Calculated properties

Within PBE+D3(BJ), B1 Ga1 N1 P1 in R3m is found to have a density of 4.435 g/cm^3, a mean nearest-neighbour distance of 1.769 Å, a unit-cell parameter a of 3.196 Å, a c-axis lattice parameter of 15.93 Å and an average distance from the Ga site to its 3 nearest neighbors of 1.973 Å.

Within PBEsol, Cd1 Co1 Se2 in R3m is found to have a density of 5.999 g/cm^3, a mean nearest-neighbour distance of 2.395 Å, a unit-cell parameter a of 3.965 Å, a c-axis lattice parameter of 20.08 Å and an average distance from the Se site to its 4 nearest neighbors of 2.470 Å.

Ga1 In1 P2 in P3m1 was studied in PBE, where its density equals 4.338 g/cm^3, its mean nearest-neighbour distance equals 2.437 Å, its unit-cell parameter a equals 4.041 Å, its c-axis lattice parameter equals 6.672 Å and its average distance from the P site to its 4 nearest neighbors equals 2.485 Å.

Within PBE, Na2 Nb1 O6 Sb1 in R-3 is found to have a density of 4.918 g/cm^3, a mean nearest-neighbour distance of 2.071 Å, a unit-cell parameter a of 5.528 Å, a c-axis lattice parameter of 13.65 Å and an average distance from the Na site to its first coordination shell of 2.532 Å.